Q: What does r2SCAN+rVV10 give for the lanthanum gold antimonide LaAuSb2 in P4/nmm?
A: The N(E) within ~0.2 eV of EF is 0.248 states/eV per atom.

Q: What does HSE06 give for TaRuRhGa intermetallic in F-43m (on the lattice of ZrRuRhGa)?
A: The N(E) within ~0.2 eV of EF is 0.768 states/eV per atom and the average band velocity magnitude at EF is 2.882 10⁵ m/s.

Task: estimate the HSE12s result for RuAl3 intermetallic in Pm-3n.
Answer: N(E) within ~0.2 eV of EF 0.321 states/eV per atom

Task: estimate the r2SCAN result for YScPdPt intermetallic in Amm2.
Answer: N(E) within ~0.2 eV of EF 0.644 states/eV per atom, average band velocity magnitude at EF 4.396 10⁵ m/s, direction-averaged ωp 4.284 eV and product of resistivity and electron mean free path, averaged over directions 13.61 10⁻¹⁶ Ω m²

Q: What does SCAN+rVV10 give for the yttrium titanium nitride YTi2N3 in P-3m1 (on the lattice of YZr2N3)?
A: The N(E) within ~0.2 eV of EF is 0.399 states/eV per atom.

Q: What does r2SCAN give for Nb2CN in Pmmn?
A: The N(E) within ~0.2 eV of EF is 0.388 states/eV per atom.

Q: What does HSE06 give for the lanthanum lutetium scandium oxide La6LuScO2 in Fm-3m (+1% biaxial strain in the (001) plane)?
A: The N(E) within ~0.2 eV of EF is 0.682 states/eV per atom, the strain-induced change in total energy is 1.597 meV/atom and the mean biaxial stress (tension positive) is 0.890 GPa.

Q: What does PBEsol+D3(BJ) give for Ga4Pb in I4/m (remark: doubtful)?
A: The N(E) within ~0.2 eV of EF is 0.387 states/eV per atom.